crystal & space group & theory & density of states within about 0.4 eV of the Fermi energy [states/eV per atom] \\
\hline
Sc$_{3}$O & No. 193 & DFT (LDA) & 1.129 \\